- fluorinated monoclinic HfO2(-111), with 18.3 F per nm², surface Hf atom (bonded to 3 O and 4 F, and to N of the adsorbate; 2.2 Å below the adsorbate-free surface's top heavy atom) beside intact adsorbed benzotriazole, coverage 0.76 per nm²: r²SCAN+rVV10 (remark: the surface is metastable, as it has a lower form; a bond of the surface opens) minimum bond distance r_min(Hf–O) 1.96 Å, largest bonded Hf–O distance 2.24 Å, minimum bond distance r_min(Hf–F) 2.03 Å, largest bonded Hf–F distance 2.52 Å, Hf–N(ads) bond length 2.31 Å